DFT results

Formula, Symmetry, Case, Functional, Enthalpy with the P63/m phase taken as zero [meV atom⁻¹]
Sn3N4, #227, at 20 GPa, PBEsol, -506.4